Calculated properties

Task: estimate the r2SCAN + harmonic transition-state theory result for a Si dangling bond (backed by two Si and one O) near the interface of HfSiO4 on Si(001) (0.7 Å into the Si from interface 1, the upper (001) face of Si against HfSiO4, total charge 0, reaction: among the atoms of Si• + HCl, a step that breaks O-Hf and O-H and forms Si-H and Si-Cl) (remark: one path at one site in one model; a more direct path may be much lower; only H's modes are counted; no tunnelling; not checked against measurements).
Answer: k_H/k_D for the reverse reaction at 125 °C 2.2 and k_H/k_D for the reverse reaction at 400 °C 1.7